First-principles data

Within DFT-r2SCAN, ordered Rb0.75K0.25O2 (space group I-42m) is found to have a formation energy of -0.9 eV per atom.

intermetallic Mg3HfCo8 (space group R3m) was studied in DFT-r2SCAN, where its formation energy equals -0.1 eV per atom.

C14H8CuN4S2 (space group C2/c) was studied in r2SCAN+rVV10, where its formation energy equals 0.1 eV per atom.

ordered Hf0.5Zr1.5Ni (space group Fmm2) was studied in DFT-r2SCAN, where its formation energy equals -0.3 eV per atom.

lanthanum ruthenium bromide (La3RuBr3) (space group I4_132) was studied in r2SCAN+rVV10, where its formation energy equals -1.5 eV per atom.

sodium lithium plutonium oxide (Na3Li2PuO6) (space group C2/m) was studied in r2SCAN+U, where its formation energy equals -2.2 eV per atom.

Within DFT-r2SCAN, scandium ruthenium germanide (ScRu4Ge3) (space group I4/mmm) is found to have a formation energy of -0.5 eV per atom.

Within r2SCAN+U+rVV10, cesium iron oxide (Cs5FeO4) (space group P2_1/c) is found to have a formation energy of -1.5 eV per atom.

Within DFT-r2SCAN, Ni9ZnSb2 (space group P4/mmm) is found to have a formation energy of -0.1 eV per atom.

Within r2SCAN+rVV10, lanthanum gold arsenide (La6AuAs5) (space group C2/m) is found to have a formation energy of -1.6 eV per atom.

lanthanum rhodium germanide (LaRhGe) (space group P2_1/c) was studied in DFT-r2SCAN, where its formation energy equals -0.9 eV per atom.

lithium uranium plutonium fluoride (Li2UPuF8) (space group I-4) was studied in r2SCAN+U, where its formation energy equals -3.8 eV per atom.

Within r2SCAN+rVV10, Yb(OH)2Cl (space group P21/m) is found to have a formation energy of -2.2 eV per atom.

Within DFT-r2SCAN, PbB12H12 (space group P31c) is found to have a formation energy of -0.2 eV per atom.

Within DFT-r2SCAN, intermetallic Mg5Pt4Ag (space group P4/mmm) is found to have a formation energy of -0.8 eV per atom.

Within DFT-r2SCAN, intermetallic NbV6Ru5 (space group Cmmm) is found to have a formation energy of -0.3 eV per atom.

Within r2SCAN+U, rubidium sodium uranium bromide (Rb2NaUBr6) (space group P2_1/c) is found to have a formation energy of -1.9 eV per atom.

Th2CmO6 (space group P-3m1) was studied in DFT-r2SCAN, where its formation energy equals -3.8 eV per atom.

Within DFT-r2SCAN, intermetallic TiCo2Zn (space group P4/mmm) is found to have a formation energy of -0.3 eV per atom.

intermetallic Mg2Rh3In2 (space group R-3m) was studied in DFT-r2SCAN, where its formation energy equals -0.5 eV per atom.

cesium potassium indium chloride (CsK2In3Cl6) (space group C2/m) was studied in r2SCAN+rVV10, where its formation energy equals -1.6 eV per atom.

intermetallic Zr2MoIn (space group P4/mmm) was studied in DFT-r2SCAN, where its formation energy equals -0.3 eV per atom.

Within r2SCAN+U, cobalt ruthenium fluoride (CoRuF6) (space group P1) is found to have a formation energy of -2.1 eV per atom.

erbium nickel boride (Er3Ni7B2) (space group P6_3/mmc) was studied in DFT-r2SCAN, where its formation energy equals -0.5 eV per atom.

Within DFT-r2SCAN, LiH2C5O4 (space group P-1) is found to have a formation energy of -0.9 eV per atom.

SrRhAg (space group Imma) was studied in DFT-r2SCAN, where its formation energy equals -0.2 eV per atom.

Within DFT-r2SCAN, Rb2RhBr2F4 (space group I4/mmm) is found to have a formation energy of -2.0 eV per atom.

Within DFT-r2SCAN, intermetallic YHfRu2 (space group Fm-3m) is found to have a formation energy of -0.6 eV per atom.

intermetallic MgCu8In3 (space group P3m1) was studied in DFT-r2SCAN, where its formation energy equals -0.1 eV per atom.

Within r2SCAN+rVV10, barium magnesium ruthenium phosphide (BaMgRuP) (space group P4/nmm) is found to have a formation energy of -0.7 eV per atom.

intermetallic ScPt2Zn2 (space group P2_1/m) was studied in DFT-r2SCAN, where its formation energy equals -0.8 eV per atom.

Ca2LaSiN (space group P4/mmm) was studied in DFT-r2SCAN, where its formation energy equals -1.0 eV per atom.